compound	case	theory	remark	result
bare TiN(100)	inhibitor layer of diethyl sulfide (bound by Et2S → C2H5S* + C2H5*), 1.78 nm² cell	RPBE//r²SCAN+rVV10	r2SCAN+rVV10 missed its lab check on layers' densities and losses	reaction energy per additional molecule on increasing the coverage from 0 to 0.6 nm⁻² -0.08 eV; reaction energy per additional molecule on increasing the coverage from 0.6 to 1.1 nm⁻² 0.14 eV; reaction energy per additional molecule on increasing the coverage from 1.1 to 1.7 nm⁻² 0.17 eV; reaction energy per additional molecule on increasing the coverage from 1.7 to 2.2 nm⁻² 1.00 eV
gas-phase abstraction pathway from SiH₃N(CH₃)₂ + CH₃ to SiH₂N(CH₃)₂ + CH₄	-	ωB97X-D3(BJ)	-	interatomic distance R(C-H) of the newly created bond in the second product 1.10 Å; C–H Mayer bond order in the second product (new bond) 1.00; Hirshfeld atomic charge of C in the second reaction product -0.17 e